We ran r²SCAN0 on cubic Ba2ZrSnO6 (space group Fm-3m) (remark: doubtful: the cell and its end members may not have kept one structure) and found that its energy of mixing from BaSnO3 and BaZrO3 in the Pm-3m structure is -22.47 meV/atom.